First-principles data

According to LDA, SrTiO3 (strontium titanate) (Amm2, no. 38) (uniaxial [100] strain of -0.8%) has a long-wavelength refractive index (mean over directions) of 2.482. In experiments on unstrained SrTiO3 (cubic, Pm-3m), the refractive index is 2.41 (298 K).